First-principles data

LDA run on tetragonal Y2AgGa9 [P4/mmm], point defect Va_Ga^{0} (site 3 of 4), 24-atom cell, from the pure elements (remark: doubtful: it includes the strain energy of another functional's geometry) finished: E_f = 1.00 eV
PET-MAD-S 1.6 (machine-learned potential) run on Ta3MoZn8 [P3m1], neutral Zn vacancy (site 2 of 4), 36-atom cell, from the pure elements finished: E_f = 1.78 eV
GGA-PBEsol run on rhombohedral Zn2Ga3Al6 [R-3m], point defect Va_Zn^{0}, 44-atom cell, from the pure elements finished: E_f = 0.50 eV
LDA run on triclinic Zr7As4 [P-1], point defect Va_Zr^{0} (site 3 of 8), 44-atom cell, Zr-rich (remark: doubtful: it includes the strain energy of another functional's geometry) finished: E_f = 2.85 eV
SCAN run on Bi3AsS3 [P21/m], neutral Bi-on-S antisite (site 2 of 3), 28-atom cell, from the pure elements (remark: doubtful: it includes the strain energy of another functional's geometry) finished: E_f = 1.59 eV
BEEF-vdW run on cubic Ca3Ni4Sn4 [I-43m], point defect Va_Ni^{0}, 33-atom cell, from the pure elements (remark: doubtful: it includes the strain energy of another functional's geometry) finished: E_f = 0.56 eV
r²SCAN run on tetragonal ZrPd2Si2 [I4/mmm], point defect Va_Zr^{0}, 25-atom cell, from the pure elements finished: E_f = 3.59 eV
BEEF-vdW run on tetragonal Zr2Cu2GeSiSb2 [P-4m2], point defect Cu_Si^{0}, 32-atom cell, from the pure elements (remark: doubtful: it includes the strain energy of another functional's geometry) finished: E_f = 0.70 eV
MACE-MPA-0 (machine-learned potential) run on tetragonal La5Ga2Sn [I4/mcm], point defect Va_La^{0} (6-fold site), 32-atom cell, from the pure elements finished: E_f = 1.69 eV
r²SCAN run on UCdO4 [Cmmm], neutral O vacancy (3-fold site), 24-atom cell, from the pure elements finished: E_f = 3.80 eV
rev-vdW-DF2 run on hexagonal Zr2PtPdAl2 [P-6m2], point defect Va_Pt^{0}, 36-atom cell, from the pure elements (remark: doubtful: it includes the strain energy of another functional's geometry) finished: E_f = 3.19 eV
HSE run on orthorhombic Zr6NO2 [Pnnm], point defect N_i^{0}, 36-atom cell, from the pure elements (remark: doubtful: it includes the strain energy of another functional's geometry) finished: E_f = -3.02 eV
PET-OMat-S (machine-learned potential) run on tetragonal Na2BaSiSe4 [I-42m], point defect Se_Si^{0}, 32-atom cell, from the pure elements finished: E_f = 2.77 eV
HSE run on rhombohedral SnSiO3 [R-3], point defect Va_Sn^{0}, 30-atom cell, from the pure elements (remark: doubtful: it includes the strain energy of another functional's geometry) finished: E_f = 5.72 eV
MACE-MPA-0 (machine-learned potential) run on hexagonal ZrFe6P4 [P-6m2], point defect Va_Fe^{0} (12-fold site), 33-atom cell, from the pure elements finished: E_f = 1.10 eV
r2SCAN+rVV10 run on tetragonal MnAu2Al [P4/mmm], point defect Va_Mn^{0}, 32-atom cell, from the pure elements (remark: not the ground state; doubtful: it includes the strain energy of another functional's geometry) finished: E_f = 0.92 eV
GGA-PBEsol run on tetragonal Sc2FeAl4Si2 [I4/mmm], point defect Va_Al^{0}, 36-atom cell, from the pure elements (remark: doubtful: it relaxed to a cell whose proportions differ from the given one's by over 8%) finished: E_f = 2.37 eV
HSE run on MgTiZn6 [P4/mmm], neutral Mg vacancy, 32-atom cell, from the pure elements (remark: doubtful: it includes the strain energy of another functional's geometry) finished: E_f = 0.91 eV
r²SCAN run on orthorhombic Ta6NbWC8 [Immm], point defect Va_Ta^{0} (site 1 of 3), 32-atom cell, from the pure elements (remark: doubtful) finished: E_f = 3.55 eV
GGA-PBEsol run on CdZn2S2Te [P3m1], neutral Zn-on-Cd antisite, 24-atom cell, from the pure elements finished: E_f = -0.27 eV
HSE run on trigonal TiTa4NbC6 [P3m1], point defect Va_C^{0} (site 1 of 6), 48-atom cell, from the pure elements (remark: doubtful: it includes the strain energy of another functional's geometry) finished: E_f = 0.74 eV
r²SCAN run on monoclinic YAu6Al [C2/m], point defect Va_Y^{0}, 32-atom cell, from the pure elements finished: E_f = 2.88 eV
TPSS run on monoclinic Cd3Hg2Se2Te3 [Cm], point defect Va_Te^{0} (next to 4 Cd), 30-atom cell, from the pure elements (remark: doubtful: it includes the strain energy of another functional's geometry) finished: E_f = 2.21 eV
LDA run on trigonal Hf4Ti2CN5 [P3m1], point defect N_C^{0}, 48-atom cell, from the pure elements (remark: doubtful: it includes the strain energy of another functional's geometry) finished: E_f = -2.32 eV